crystal & system & method & remark & FS energy referenced to the separated reactants, neutral dangling bond and gas-phase NH$_3$ [eV] \\
\hline
a Ge dangling bond (backed by two Ge and one O) near the interface of GeO2 on Ge(001) & 0.9 Å into the Ge from interface 1, total charge 0, reaction: Ge• + NH3 → Ge-NH2 + H & RPBE & one path at one site in one model; the bonds that change differ from those named; the released atom ends up bonded, not free; not checked against measurements & 1.63 \\